Crystal, System, Method, Remark, TS I···H distance (bond cleavage) [Å], H···Cl distance in the TS geometry (bond making) [Å], "Absolute value of the transition-state imaginary frequency, frozen slab [cm-1]", "Q_ads^TS (Bader, net) [e]", E_ZPE(TS) − E_ZPE(IS) [eV]
surface step HI* + Cl* → HCl* + I* on an Ru(0001) slab carrying 5.9 preadsorbed Cl atoms per nm², periodic surface cell of 1.02 square nanometres, rev-vdW-DF2, "the barrier may be too low, as DFT didn't follow the whole path; DFT didn't follow the whole path", 1.69, 2.11, 10, -0.26, -0.01